The (10-1) surface of YFeSi2 in P21/m (ending in Y over Fe) was studied in r²SCAN, where its Δz of surface Y (positive away from the slab center) equals -0.26 Å.
The (201) surface of BaTa2O6 in Pmma (ending in half a plane of O over TaO, from the bulk band edges) was studied in r²SCAN, where its ionization energy equals 6.72 eV.
Within HSE, a (10-4)-oriented BiN2F3 surface in P21/m (3 F (out of BiN2F3) termination above BiN2 (out of BiN2F3) and BiN2F3, from the bulk band edges) is found to have an ionization energy of 8.77 eV.
Within r²SCAN, dilute-limit Co incorporation in Hf3AlN in Cmcm (remark: it replaces Al; with a chemical potential of -1.05 eV for the replaced atom) is found to have a solution energy relative to the elemental solute of -0.19 eV.